At the HSE level, RuCuZn2 (No. 123) (remark: without LO-TO splitting) shows an ω_max(Γ) of 256 cm⁻¹.
According to PBEsol+SOC, Cu2Co (P-3m1) has a theoretical band gap of 0.00 eV.
At the GGA-PBEsol level, ZnCuSi (No. 216) shows a bulk elastic modulus of 107 GPa.
At the r²SCAN level, Sc2AlN3 (No. 59) shows a bulk elastic modulus of 227 GPa.
At the vdW-DF3-opt1 level, Ag4SiGeSe2S4 (Cm) (remark: doubtful: it includes the strain energy of another functional's geometry) shows an E_mix (ref. Ag4SiGeSe6 and Ag4SiGeS6, both Cm) of -13.29 meV/atom.
According to GGA-PBEsol, α′-Ag3In (Pm-3m) (-0.5% uniaxial strain along [111]) (remark: doubtful: the k-mesh, or the interpolation on it, may be too coarse) has an E_strained − E_unstrained of -0.009 meV/atom and a uniaxial stress (+ tensile, − compressive) of -0.196 GPa.
According to rVV10, ordered In0.5Al0.5Cl3 (No. 5) (biaxially strained by +1% in the (001) plane, cell otherwise fixed) has a frequency of the lowest Γ-point optical mode (negative values denote imaginary frequencies) of 75.75 cm⁻¹.
At the EV93 level, Cd2HgZn3S6 (P3m1) shows a mean high-frequency relative permittivity of 5.713 and a direction-averaged n(0) of 2.390.
At the GGA-PBEsol level, Ru2CoNi2 (No. 12) shows a mean nearest-neighbour (NN) distance of nickel for a coordination number of 12 of 2.552 Å.
According to rSCAN, AlBN2 (No. 115) has a theoretical Eg^dir of 3.701 eV.
At the PBEsol+SOC level, VZn2 (No. 191) (lattice parameters set to VCu2 values) shows a net magnetic moment μ of 0.40 Bohr magnetons per atom.
According to vdW-DF-cx, ordered Cd0.25Hg0.5Zn0.25S (No. 160) (remark: doubtful: it includes the strain energy of another functional's geometry) has a ΔHf of -0.47 eV per atom.